Simulation summary

rhombohedral ordered Mg$_{0.4}$Zn$_{0.6}$S [#160], Sb on the Mg site (site 2 of 2), 1 in 8 / DFT (PBEsol) / calculated largest gap near E$_F$ 1.282 eV / calculated gap between the highest occupied and lowest unoccupied levels 0.000 eV